Computed values

α-cristobalite SiO2(101) with 4.9 Si-H per nm², reaction Si-H* + RuCp2 → Si-Ru(C5H5)* + CpH (RuCp2 = bis(cyclopentadienyl)ruthenium), 1.63 nm² cell, gas at 10 Pa by transition-state theory on rev-vdW-DF2//r2SCAN+rVV10 (remark: this method missed its lab check on sticking probabilities) => Arrhenius activation energy of the reaction from the adsorbed state at 250 °C 2.28 eV, base-10 logarithm of the unimolecular rate constant from the adsorbed state in s⁻¹ at 250 °C -8.5, decadic logarithm of the reverse reaction rate constant, k in s⁻¹, at 250 °C 11.7, log10 of the reaction probability at 250 °C -22.3